Crystal & Symmetry & System & Theory & Result & experiment \\
\hline
CuSc4C2S & P-6m2 & - & PBEsol & bulk modulus 113 GPa & - \\
chalcopyrite ZnSiP2 & - & ε_[100] = -0.8%, uniaxial & PBEsol & calculated band gap 1.20 eV & unstrained ZnSiP2 (chalcopyrite, I-42d): band gap = 2.17 eV \\
CdInScSe3 & Cmcm, no. 63 & in the ScInZnSe3 lattice & HSE06 & calculated band gap 1.76 eV & - \\
β-NaFeO2-type ZnGeN2 & - & biaxially strained by +1.5% in the (001) plane & HSE06 & calculated smallest direct gap 3.171 eV & unstrained ZnGeN2 (Pna21): band gap = 3.4 eV (photoluminescence) \\
In2Cu2STe3 & C2, no. 5 & - & SCAN & calculated band gap 0.27 eV & - \\
VS2 & P63mc & - & r2SCAN+rVV10 & lattice constant a 3.251 Å; lattice constant c 11.69 Å; density 3.571 g/cm³; mean distance to the nearest neighbour 2.356 Å & - \\
ordered ZnS0.75Te0.25 & R3m, no. 160 & ε_[0001] = -1.5%, uniaxial & r2SCAN & volume 21.5 Å³ per atom & - \\
ordered Sn0.25Si0.25Ge0.5 & P-4m2, no. 115 & - & TASK & calculated band gap 0.75 eV & - \\